Computed values

Calculations on ordered La3NSe1.5S0.5 [C2] with PET-OMat-S (machine-learned potential) yield a volume of 24.5 Å^3/atom.